At the B2GP-PLYP-D3(BJ)//ωB97X-D3(BJ) level, the gas-phase dissociation TaCl4(OPh) → TaCl3(OPh) + Cl (remark: not checked against measurements) shows a bond dissociation energy (BDE) at 0 K of 4.03 eV.

At the HSE06-D3(BJ)//r²SCAN+rVV10 level, the reaction Si2H6(g) + Cl* → SiH3* + SiH3Cl(g) (exchange with a surface group; the two bonds swap partners) at a surface Si atom that is rebonded to a step on Cl-covered Si(001)-2×1 with rebonded SB steps (4.73 nm² cell) (remark: not checked against measurements; other bonds change too; the product isn't quite the equation's) shows an energy of reaction between isolated reactants and isolated products of -0.37 eV and a ΔE_rxn from the separated reactants to the adsorbed products, prior to desorption of 1.29 eV.

According to r²SCAN+rVV10, RuCp2 adsorbed on chlorinated monoclinic HfO2(-111), with 2.3 terminal Cl and 6.9 bridging Cl per nm² (undissociated, 0.76 molecules/nm²) has an E_def(surface) of 0.01 eV, an adsorbate contribution to the deformation energy of 0.00 eV, an adsorbate-slab interaction energy, excluding deformation energies of -0.51 eV and a change in nonlocal dispersion energy on adsorption of -0.36 eV.

At the r²SCAN+rVV10 level, SiMe4 adsorbed on 4H-SiC(0001), with one OH on each top Si atom (undissociated, 1.02 molecules/nm²) (remark: an idealized termination) shows a shortest nonbonded H···O distance between adsorbate H and surface O of 2.48 Å.

At the DFT (r2SCAN) level, wurtzite GaN doped with 16.7% Gd on the cation sites (0 GPa, one Ga₄₀Gd₈N₄₈ quasirandom supercell, spatially uniform +P to −P switching through P6_3/mmc) (remark: the same calculation in r2SCAN+rVV10 missed its lab check; real films switch at far lower fields) shows an intrinsic coercive field for forward switching, from the steepest slope of the energy path of 30.5 MV/cm and a backward-switching intrinsic Ec, from the steepest gradient of the energy–polarization path of 30.0 MV/cm.

According to DFT (r2SCAN), interstitial Co in HfZrO4 (space group Pc) (an ordered alloy, in the lowest form on its migration path) (remark: a rival form or path lies close; the supercell may bias an open shell's anisotropy; not checked against measurements) has a lowest principal elastic dipole moment at charge +3 and EF = Ev (positive sign: defect expands the lattice) of 11.9 eV, a P2 (principal elastic dipole components ordered P1 ≤ P2 ≤ P3, positive = expansive), q = +3, EF = E_VBM of 14.7 eV and a largest principal elastic dipole component, q = +3, Fermi level referenced to and set at the VBM (positive sign for lattice dilation) of 35.4 eV.

At the transition-state theory on HSE06-D3(BJ)//r²SCAN+rVV10 level, tricarbonyl(trimethylenemethane)ruthenium adsorbed on amorphous TiO₂ surface with an OH density of 4.1 nm⁻² (supercell area of 1.46 nm²) (remark: not checked against measurements; one patch of a glass that a learned potential made) shows an activation energy for molecular desorption from the Arrhenius equation at 250 °C of 0.92 eV, a log10 of the molecular desorption rate constant in s⁻¹ at 150 °C of 6.3, a log10 of the molecular desorption rate constant in s⁻¹ at 250 °C of 8.4, a log10 of the molecular desorption rate constant in s⁻¹ at 350 °C of 9.8 and a log10 of the molecular desorption rate constant in s⁻¹ at 450 °C of 10.8.

At the rev-vdW-DF2 level, the reaction 1/2 [RuF5]2(g) + 5/4 CH3OH(g) → Ru(s) + 5/4 CO(g) + 5 HF(g) (remark: this method missed its lab check, putting depositions too far uphill) shows an electronic energy change of the reaction, ΔE of -1.50 eV, a ΔG_rxn (200 °C, each gas at 1 bar) of -4.76 eV, a ΔG_rxn (300 °C, each gas at 1 bar) of -5.38 eV and a ΔG_rxn (400 °C, each gas at 1 bar) of -6.01 eV.

According to DFT (PBEsol), antisite disorder in AuAl2 (space group Fm-3m) (long-range order parameter 0.74, where 1 is ordered and 0 random) has a root mean square deviation (RMSD) of atomic positions from the lattice sites of 0.14 Å and a largest principal strain against the perfect crystal at equal volume (in any cell, uncertain by up to 2 points) of 0.7 %.

According to rev-vdW-DF2, the decomposition of chemisorbed or physisorbed SiH₃CH₃ to surface-bound SiH₂CH₃ and H on Co/Si-terminated CoSi(100) (remark: not checked against measurements) has a reaction energy at infinite separation of the adsorbed species of -0.27 eV.

According to harmonic transition-state theory on optB88-vdW//rev-vdW-DF2, the elementary step CNH* + * → CN* + H* on Al₃Ta(110) with Al termination (remark: the same calculation in rev-vdW-DF2 missed its lab check on barriers) has a log10 kf(200 °C) in s⁻¹ of 3.8, a log10 kf(300 °C) in s⁻¹ of 5.4, a log10 kf(400 °C) in s⁻¹ of 6.6 and a base-10 logarithm of the per-site reverse rate constant in s⁻¹ at 300 °C and unit coverages of 4.3.

According to HSE06 + Boltzmann transport with a constant mean free path, HfNi₂Si₂ (hafnium nickel silicide) (space group I4/mmm, #139) (r2SCAN-relaxed structure) (remark: the same calculation in r2SCAN missed its lab check) has a normal Hall coefficient at 295 K (low field along a, negative for n-type conduction) of 1.10 ×10⁻¹⁰ m³/C, a low-field ordinary RH (295 K, H ∥ c) of -0.105 ×10⁻¹⁰ m³/C and an orientationally averaged weak-field ordinary Hall coefficient at 295 K of 0.698 ×10⁻¹⁰ m³/C.